DFT results

| Compound | Symmetry | Theory | Remark | Mixing enthalpy with respect to Fm-3m NaBa2O6I and Fm-3m NaSr2O6I [meV atom⁻¹] |
|---|---|---|---|---|
| cubic Ba1 I1 Na1 O6 Sr1 | F-43m | HSEsol | doubtful: the cell and its end members may not have kept one structure | 6.218 |